Calculated properties

formula, symmetry, system, theory, remark, result
Zr(NEtMe)4 adsorbed on amorphous Al2O3 with 7.2 OH per nm², -, "coverage 0.45 per nm², intact", ωB97M-V//r2SCAN+rVV10, "not checked against measurements; one small patch, and a learned potential made the glass; the surface is metastable, as it has a lower form; at best metastable, as a reacted form is lower in r2SCAN+rVV10; a bond of the surface opens", adsorption energy E_ads (negative = exothermic) -2.05 eV
zincblende aluminum arsenide, "F-43m, #216", substitutional Ge impurity at the As site, DD-RSH-CAM, this method missed its lab check on levels, ZPL position for electron capture by a center of charge 0 1.68 eV; relaxation energy for electron capture in charge state 0 0.33 eV; mean phonon energy ħω for electron capture at q = 0 40 meV; lower limit on the Huang–Rhys factor for electron capture by a center of charge 0 8.3; classical nonradiative multiphonon (NMP) barrier for electron capture in charge state 0 1.38 eV; emission peak energy for radiative electron capture in charge state 0 1.35 eV
atomistic model 4 of SiO2 on the (001) surface of silicon, -, Si atom (bonded to 3 O at 1.63 to 1.65 Å; 0.0 Å from the defect's centre; 3.3 Å into the amorphous SiO2 from the interface) at a Si dangling bond (backed by three O) (charge 0; spin moment 1 μB; 3.3 Å into the amorphous SiO2 from the interface) in a stack, HSE06, one small model of the interface, ground-state intrinsic atomic orbital (IAO) charge on the silicon atom 1.39 e
bond scission of adsorbed CH2C that gives CHC* and H* on molybdenum (111), -, -, RPBE//rev-vdW-DF2, -, activation energy (Ea) relative to the adsorbed reactant state 0.51 eV